Computed values

| formula | space group | theory | result |
|---|---|---|---|
| La8Ir3AuTe4 | R-3m | r²SCAN+rVV10 | La 5d PDOS at EF (states/eV/La atom) 0.91; La 4f PDOS at EF (states/eV/La atom) 0.095; Ir 5d PDOS at EF (states/eV/Ir atom) 0.11; Au 5d PDOS at EF (states/eV/Au atom) 0.026; Te 5s PDOS at EF (states/eV/Te atom) 0.013; Te 5p PDOS at EF (states/eV/Te atom) 0.23 |
| Ba3CeRu2O9 | P63/mmc | r²SCAN shifted to the HSE06 gap | refractive index at 589 nm (E ⊥ c) 2.11; refractive index nc at 589 nm 2.78 |
| Y2CuAgGa2 | P3m1 | r2SCAN | CIE L* 79; a* value -2; b* 18; CIELAB chroma C* 18 |
| Nb2GaC (niobium gallium carbide) | R-3m | r2SCAN | electronic density of states at the Fermi level N(EF) 0.44 per eV per atom |